compound	symmetry	case	functional	work function [eV]	lab value
yttrium monophosphide	Fm-3m, no. 225	(001) surface plane, 11.2 Å thick	r²SCAN	3.9	-
PdAu	-	(001) film, approximately 12 Å thick, {111} in cubic notation	r²SCAN	5.3	-
AgCuSn	I4/mmm, no. 139	(100) surface plane, 8.2 Å thick	GGA-PBEsol	4.4	-
rock-salt yttrium monoselenide	Fm-3m, no. 225	(001) surface plane, 14.2 Å thick	r²SCAN	2.6	-
ordered TaSe1.25S0.75	-	sheet	GGA-PBE	5.5	-
WMo2	P-3m1, no. 164	(11-20) surface plane, 6.7 Å thick	GGA-PBE	4.8	-
Ti2CN	R-3m, no. 166	(11-20) surface plane, 9.0 Å thick	LDA	3.7	-
TaMo	Cmmm, no. 65	(100) surface plane, 11.3 Å thick	GGA-PBE	3.9	-
TaP2	C2/m	(100) surface, 15.4 Å film	GGA-PBEsol	3.9	-
InPb	C2/m	(010) surface, 3.4 Å film	GGA-PBEsol	3.9	-
fcc nickel	-	(110) surface plane, 9.8 Å thick	GGA-PBEsol	4.6	work function 5.04 eV (fcc, single crystal, (110) face, photoemission)
Co3Ag	Pmmn, no. 59	(100) surface plane, 8.2 Å thick	GGA-PBEsol	5.0	-